r²SCAN+rVV10 with HSE06 band edges gives P-6m2 TaN(10-11) on Pnma CuSbS2(001) (remark: this method failed a lab check: a barrier's change between two metals on one substrate) an n-type Schottky barrier height of 0.959 eV and a p-type Schottky barrier height of 0.680 eV. r²SCAN+rVV10 with HSE06 band edges predicts that the CuAl (001)/ThOS (001) interface (remark: this method failed a lab check: a barrier's change between two metals on one substrate) has an n-type Schottky barrier height of -0.168 eV and a p-type Schottky barrier height of 2.02 eV. r²SCAN+rVV10 with HSE06 band edges predicts that Au(111) on LaAlO3(11−20) (rhombohedral perovskite structure) has an n-type Schottky barrier height of 2.12 eV. r²SCAN+rVV10 with HSE06 band edges predicts that Fm-3m Ag(110) on C2/c MgGeO3(010), fit 2 (remark: this method failed a lab check: a barrier's change between two metals on one substrate) has an n-type Schottky barrier height of 0.695 eV and a p-type Schottky barrier height of 3.89 eV. r²SCAN with HSE06 band edges gives a NbB$_{2}$/In$_{2}$AsP (110) stack (remark: this method failed a lab check: a barrier's change between two contacts on one III–V crystal; this method failed a lab check: a barrier's change between two nitrides or other such compounds on Si or Ge) an n-type Schottky barrier height of 0.0577 eV and a p-type Schottky barrier height of 0.693 eV. r²SCAN+rVV10 with HSE06 band edges predicts that the spinel-type ZnGa$_{2}$O$_{4}$ (001)–Pd (001) interface has an n-type Schottky barrier height of 1.80 eV. r²SCAN+rVV10 with HSE06 band edges predicts that single-layer PtS$_{2}$/RuAl (110) (remark: the sheet didn't stay whole; this method failed a lab check: a barrier's change between two contacts, against spectra) has an n-type Schottky barrier height of 1.16 eV and a p-type Schottky barrier height of 1.49 eV. r²SCAN+rVV10 with HSE06 band edges predicts that the fluorite-type ThO$_{2}$ (110)–TiAl (101) interface has an n-type Schottky barrier height of 2.14 eV.